DFT results

substitutional Sb on the Hf site in amorphous Hf41Si11N48, mean over sites / DFT-r2SCAN (remark: not checked against measurements; a learned potential made the glass; some hops differ from the host atom's; only 2 sites gave a value; sites were chosen for an easy hop of the host's atom) / impurity–vacancy binding energy with a neighboring V_Hf (positive values mean attraction): -0.84 eV / Q − Q_self for the vacancy hop, with Hf as the self-diffusing atom (barrier difference less binding): 0.06 eV
substitutional Bi on the Hf site in amorphous Hf41Si11N48, mean over sites / PBEsol on r2SCAN geometries (remark: not checked against measurements; a learned potential made the glass; only 2 sites gave a value; sites were chosen for an easy hop of the host's atom) / impurity–vacancy binding energy with a neighboring V_Hf (positive values mean attraction): -0.16 eV / Q − Q_self for the vacancy hop, with Hf as the self-diffusing atom (barrier difference less binding): -0.72 eV
K on Hf's site in amorphous Hf41Si11N48, mean over sites / RPBE on r2SCAN geometries (remark: not checked against measurements; a learned potential made the glass; some hops differ from the host atom's; sites were chosen for an easy hop of the host's atom) / impurity–vacancy binding energy with a neighboring V_Hf (positive values mean attraction): 0.40 eV